First-principles data

| Formula | Space group | Functional | Result |
|---|---|---|---|
| Ni$_5$B$_3$ | Cmcm | r²SCAN | density 7.77 g/cm³; energy above competing phases 88 meV/atom; cohesive energy 5.43 eV/atom; states at Fermi level 0.45 per eV per atom |
| CuMgInTe$_3$ | Cm | r²SCAN | density 5.15 g/cm³; energy above competing phases 25 meV/atom; cohesive energy 3.04 eV/atom |